Simulation summary

crystal; space group; lab value; functional; remark; formation energy from the elements [eV atom⁻¹]
trigonal PdPt2NiGe2 (palladium platinum nickel germanide); P3m1; -; r2SCAN; -; -0.36
tetragonal Si5C3; I-42m; -; BEEF-vdW; -; 0.07
rhombohedral intermetallic Rh2Ni3; R-3m; -; HSE06; doubtful: it includes the strain energy of another functional's geometry; -0.11
β-K2SO4-type Ba2SiO4; -; formation enthalpy -2284.9 kJ/mol (298 K); PBEsol; -; -3.08
hexagonal intermetallic Sr2Zn2HgAl; P-6m2; -; PBEsol; -; -0.29
monoclinic MgZnHg4Se6 (magnesium zinc mercury selenide); Cm; -; N12; -; -0.38
tetragonal intermetallic Cu5Al4; I4/mmm; -; r2SCAN; -; -0.16
monoclinic Mg3Se2S; Pm; -; PET-OMAD-S+D3(BJ) (machine-learned potential); -; -1.28
SrCoZnP; P4/nmm; -; r2SCAN; -; -0.59
Ti2PdSi2; P4/mbm; -; MS-B86bl; doubtful: it includes the strain energy of another functional's geometry; -0.80
orthorhombic PbCdSnTe3 (lead cadmium tin telluride); Imm2; -; BEEF-vdW; doubtful: it includes the strain energy of another functional's geometry; -0.32
monoclinic Mo4WCoNbTa2; Cm; -; MACE-MPA-0 (machine-learned potential); -; -0.04
tetragonal intermetallic RhIn6; P4/mmm; -; HSE06; -; -0.17
orthorhombic intermetallic InAu3Sn; Pmmn; -; PBEsol; -; -0.15
tetragonal BeCdPb2As4 (beryllium cadmium lead arsenide); I-42m; -; r2SCAN; -; -0.09
cubic intermetallic ScRhCuAl; F-43m; -; r2SCAN; -; -0.73